At the r2SCAN+rVV10 level, tetragonal P42/nmc Hf0.5Zr0.5O2 (in-plane lattice fixed to the polar phase's (001) plane at -1% biaxial strain, most stable orientation of this phase, one Hf16Zr16O64 special quasirandom structure) shows an average Born effective charge of Hf of 5.33 e, an average Born effective charge of Zr of 5.41 e and an average Born effective charge of O of -2.68 e.